DFT results

r2SCAN meta-GGA predicts that the (001) surface of Sr2Cu3O4Cl2 (I4/mmm) has a surface formation energy of 0.48 J m⁻².